{"compound": "α-cristobalite SiO2(101) with 4.9 F per nm²", "system": "C atom (bonded to 3 H and N; one of 2 alike) of intact adsorbed SiMe3(NMe2), coverage 0.61 per nm²", "method": "HSE06 ΔSCF on r2SCAN+rVV10 geometries", "remark": "its lab check passed, but had no case like this", "C 1s XPS binding energy referred to the vacuum level of the surface before adsorption and calibrated to a single measured peak [eV]": 291.99}
{"compound": "CHCHCH adsorbed on Co/Si-terminated CoSi2(110)", "method": "rev-vdW-DF2", "Bader charge on the adsorbate (net) [e]": -1.57, "Δφ on adsorption at 1.21 nm² per adsorbate [eV]": -0.38, "highest unscaled harmonic adsorbate frequency ω_max [1/cm]": 3054}
{"compound": "InGaZnO4 with an amorphous structure", "system": "O atom (bonded to 1 In, 1 Ga and 1 Zn; 2.50 Å from the defect) at an O vacancy holding two H (charge 0; as two H on metals; the missing O was bonded to 2 In, 1 Ga and 1 Zn; nearest metals In at 2.1 Å, Zn at 2.2 Å, Ga at 2.3 Å, In at 2.6 Å and Zn at 3.0 Å)", "method": "DFT-r2SCAN", "remark": "not checked against measurements; a learned potential made the glass; with the core hole its sign may differ", "initial-state contribution to the O 1s binding energy shift from the average over O atoms in the defect-free film [eV]": -0.63, "initial-state chemical shift of the O 1s XPS binding energy from the same atom's defect-free value [eV]": -0.02}
{"compound": "dissociative (e,2e) reaction of gas-phase CuI yielding Cu⁺ and atomic I", "method": "ωB97M-V//ωB97X-D3(BJ)", "remark": "not checked against measurements; includes a large, rough spin-orbit shift", "0 K thermochemical limit for the reaction [eV]": 10.48}
{"compound": "Cu(111) surface carrying 9.1 adsorbed oxygen atoms per nm², with no termination before adsorption", "system": "periodic surface cell, 0.66 nm² in area", "method": "r2SCAN+rVV10", "remark": "a rebuilt layer, which a real surface needn't reach", "average Bader effective charge of introduced O bonded to 4 Cu, at least one at a height exceeding 0.6 Å above that O [e]": -1.11, "average d(O–Cu) (added O bound to 4 Cu, one or more of which sit over 0.6 Å above it) [Å]": 1.925}
{"compound": "the reaction C2* → 2 C* on Mo(110) precovered with 10.7 O per nm²", "system": "1.12 nm² cell", "method": "optB88-vdW//rev-vdW-DF2", "remark": "the same calculation in rev-vdW-DF2 missed its lab check on clean surfaces' barriers; the layer has a lower arrangement that the search missed; the layer rearranges into a higher form than its reference, and a lower one may exist", "reverse activation energy relative to the separately adsorbed products [eV]": 2.19, "ΔETS relative to the clean surface (gas-phase reference for both) [eV]": 1.03}
{"compound": "beta-Si3N4", "space_group": "No. 176", "system": "V_N-Mg_Si associate, 3-fold Si-coordinated N site, mean distance 1.73 Å, total magnetic moment 0 μB for q = +1 and 1 μB for q = 0", "method": "DFT-r2SCAN", "remark": "a lower electronic state was found; one charge is never the lowest (negative U); such energies were too low in their lab check", "vertical emission energy for radiative electron capture at charge state +1 [eV]": 1.95, "vertical photoionisation energy for hole release from charge state +1 [eV]": 3.04}
{"compound": "gaseous nPrCHO", "system": "name: butanal", "method": "ωB97M-V//ωB97X-D3(BJ)", "vertical ionisation energy (VIE) [eV]": 9.91, "adiabatic ionization energy (AIE) [eV]": 9.70}
{"compound": "an isolated pair of neutral C and Cr atoms", "system": "lowest electronic state found, relative to the separate atoms", "method": "scalar-relativistic CCSD(T)", "remark": "not checked against measurements", "potential energy of interaction with the atoms 0.35 Å apart [eV]": 870.7, "potential energy of interaction with the atoms 0.4 Å apart [eV]": 626.7, "potential energy of interaction with the atoms 0.45 Å apart [eV]": 462.9, "potential energy of interaction with the atoms 0.5 Å apart [eV]": 344.0, "potential energy of interaction with the atoms 0.6 Å apart [eV]": 187.1, "potential energy of interaction with the atoms 0.7 Å apart [eV]": 102.0}
{"compound": "gas-phase reaction [Be(NH2)2]2 → 2 Be(NH2)2", "method": "a collision-limit estimate on CCSD(T)//PBE0-D3(BJ)", "remark": "not checked against measurements", "log₁₀ of the upper-bound high-pressure-limit rate coefficient in s⁻¹ at 200 °C": -4.0, "log₁₀ of the upper-bound high-pressure-limit rate coefficient in s⁻¹ at 300 °C": -0.1, "log₁₀ of the upper-bound high-pressure-limit rate coefficient in s⁻¹ at 400 °C": 2.7}
{"compound": "gaseous Pt(CO)⁻", "system": "doublet, anion of: carbonylplatinum", "method": "ωB97X-D3(BJ)", "Hirshfeld charge of the platinum atom [e]": -0.67, "sum of Hirshfeld atomic charges over the CO ligand [e]": -0.33, "Hirshfeld spin on Pt": 0.95, "integrated spin density on the CO ligand (Hirshfeld partitioning)": 0.05}
{"compound": "amorphous In-Ga-Zn oxide (In:Ga:Zn = 2:1:1)", "system": "In atom (neighbours O at 2.08, 2.09, 2.12, 2.17 and 2.22 Å; nearest metal Zn at 3.02 Å; 2.47 Å from the defect) at an O vacancy (charge +2; the missing O was bonded to 2 In and 2 Ga; nearest metals In at 2.2 Å, In at 2.5 Å, Ga at 2.5 Å, Ga at 2.6 Å and In at 3.0 Å)", "method": "LAK ΔSCF on r2SCAN geometries", "remark": "not checked against measurements; a learned potential made the glass; includes a lasting rearrangement of the glass; without the cell's charged background, about 0.2 eV higher per unit of positive charge", "EB(In 3d) − ⟨EB(In 3d, defect-free film)⟩ [eV]": 0.14}
{"compound": "intermediate in the gas-phase ligand-exchange reaction AlH(CH3)2 + AlI3 → Al(CH3)2I + AlHI2", "system": "singlet state, old and new bonds both present", "method": "ωB97X-D3(BJ)", "r_Al–H (bond cleaved in the reaction) [Å]": 1.74, "MBO(Al–H) for the bond broken during the reaction": 0.41, "r_Al–I (bond cleaved in the reaction) [Å]": 2.58, "MBO(Al–I) for the bond broken during the reaction": 0.77, "r_Al–I (bond formed during the reaction) [Å]": 2.67, "MBO of the Al–I bond that forms in the reaction": 0.57}
{"compound": "complexation of aqueous Ti(OH)4(H2O)2 by C7H5NO4 to form TiO(C7H3NO4)(H2O)3 plus 2 H2O", "system": "ligand, in any protonation state: dipicolinate", "method": "LC-ωPBE-D3(BJ)/SMD//B3LYP-D4 with no outer waters", "remark": "not checked against measurements, and ωB97M-V/SMD's mean absolute error on binding constants is 8.1 log units", "logarithm of the equilibrium constant (log_10 K) at 25 °C": 17.5}
{"compound": "gas-phase dissociative ionization e⁻ + PO(OMe) → PO + OCH3⁺ (rearranged) + 2 e⁻", "method": "r2SCAN-D4//ωB97X-D3(BJ)", "remark": "not checked against measurements", "0 K thermochemical limit for the reaction [eV]": 11.56}
{"compound": "single gas-phase pair of neutral As and I atoms", "system": "lowest-energy spin-unrestricted solution found", "method": "scalar-relativistic r2SCAN", "⟨S²⟩ at 0.3 Å": 2.03, "⟨S²⟩ at 0.35 Å": 1.00, "⟨S²⟩ at 0.4 Å": 1.00, "⟨S²⟩ at 0.45 Å": 2.00, "⟨S²⟩ at 0.5 Å": 6.01, "⟨S²⟩ at 0.6 Å": 6.01}
{"compound": "non-crystalline In–Ga–Zn oxide with [In]:[Ga]:[Zn] = 2:1:2", "system": "O atom (neighbours Zn at 2.00 Å (which has 4 O), Zn at 2.03 Å (4 O), In at 2.08 Å (4 O), In at 2.20 Å (5 O); 2.93 Å from the defect) at an O vacancy (charge 0; the missing O was bonded to 2 In and 2 Zn; nearest metals Zn at 1.8 Å, In at 1.9 Å, Zn at 2.2 Å, In at 2.5 Å and In at 2.9 Å), broadened by 1 eV, energy scale aligned to the experimental peak of ZnO", "method": "r2SCAN with half a core hole", "remark": "not checked against measurements; a learned potential made the glass; it may ionize in a larger cell", "O K-edge absorption cross section at the 1st of 4 peaks [Mb]": 1.15, "cross section at the 2nd of 4 maxima in the O K-edge NEXAFS [Mb]": 1.05, "O K-edge NEXAFS cross section at the 3rd of 4 maxima [Mb]": 0.59, "absolute height of the 4th of 4 oxygen K-edge XAS peaks [Mb]": 0.53}
{"compound": "H-covered AlN(0001) with a 2×2 N-adatom reconstruction", "system": "reaction AlCH3(g) → AlCH3* (adsorption of a growth species), slab model with a 1.00 nm² lateral cell", "method": "r2SCAN+rVV10", "remark": "not checked against measurements; a bond of the slab itself opens", "ΔE_ads (negative when energetically favorable) [eV]": -2.56}
{"compound": "hafnon (HfSiO4)", "system": "V_Si defect, total spin moment of 1 μB in the -1 charge state and 2 μB in the -2 charge state, with a metastable structure in the -2 charge state", "method": "r2SCAN + one-dimensional multiphonon theory with HSE06 coupling", "remark": "one charge is never the lowest (negative U); a lower electronic state was found; the repulsion is overstated; such values missed their lab check badly, and real capture can be far faster", "electron trapping cross-section at 300 K, direct multiphonon mechanism, trap charge -1 before capture [cm²]": 3.9e-19}
{"compound": "model of the native oxide film on cobalt, wurtzite CoO(0001) with bridging OH at a surface density of 5.7 nm⁻²", "system": "reaction O-H* + Ru(tmm)(CO)3 → O-Ru(CO)3(tmm·H)* (Ru(tmm)(CO)3 = tricarbonyl(trimethylenemethane)ruthenium), cell footprint 1.40 nm², gas pressure set to 10 Pa", "method": "transition-state theory on optB88-vdW//r2SCAN+rVV10", "remark": "r2SCAN+rVV10 missed its lab check on sticking probabilities; the saddle may be that of another motion; this method nearly closes the oxide's gap; with estimated vibrations", "Arrhenius activation energy for reaction from the adsorbed state (250 °C) [eV]": 0.80, "log10 of the forward rate constant from the adsorbed state (s⁻¹) at 250 °C": 4.8, "log10 kr (reverse reaction, kr in s⁻¹) at 250 °C": 5.4, "log10(forward TOF / s⁻¹) at 250 °C, without the back reaction": -2.8}
{"compound": "GaN", "system": "B_Ga defect, charge 0, C3v symmetry, local vibrational mode: the 3rd highest of 4, 2-fold degenerate, in a phonon gap", "method": "HSE06 at r2SCAN's lattice", "remark": "its lab check passed, but had no case like this", "ω_harm [1/cm]": 456}
{"compound": "O transport along the (11-21)/[1-100] symmetric tilt grain boundary in hexagonal close-packed Ru", "method": "DFT-PBEsol", "remark": "the same calculation in r2SCAN missed its lab check", "activation energy for diffusion along [1-100] (including any defect formation energy) [eV]": 0.95, "activation energy for diffusion along [11-2-6] (including any defect formation energy) [eV]": 0.95, "activation energy difference relative to bulk diffusion, along the easiest direction [eV]": -0.08, "ΔQ + E_seg for the direction of lowest activation energy, with ΔQ = Qgb − Q_bulk [eV]": -0.72}
{"compound": "monoclinic HfO2", "space_group": "P21/c", "system": "interstitial Ir, net spin 1 μB at charge +4 and 0 μB at charge +3", "method": "DFT-HSE06", "remark": "an unsure charge correction; such values missed their lab check", "PL band width W(0 K) for electron capture by the +4 state [eV]": 0.51}
{"compound": "tetragonal P42/nmc Hf0.5Zr0.5O2 with Ce substituting 3.12% of the cations", "system": "cell and ions relaxed to zero stress, single Zr16Hf15CeO64 SQS cell", "method": "r2SCAN+rVV10", "remark": "not checked against measurements", "orientationally averaged ε∞": 5.01}